P_Ru defect at the Σ9 (221)[1-10] symmetric tilt GB in CsCl-type RuAl, 1.25 solute atoms/nm²; DFT-PBEsol (remark: not checked against measurements); minimum E_seg with respect to an equivalent bulk RuAl site (negative if bound) -1.84 eV